Computed values

The (010) face of Ba₂PdPt₂ in Cmce was studied in r²SCAN, where its ΔE_ads of nitrogen calculated with this attempt's density functional equals 0.81 eV.